With DD-RSH-CAM, we obtain for the Y_Bi defect in rhombohedral Bi2Se3 a distance from the Y atom to its nearest neighbour, Se (charge 0) of 2.84 Å and a displacement of the Y atom from the lattice site (charge 0) of 0.15 Å.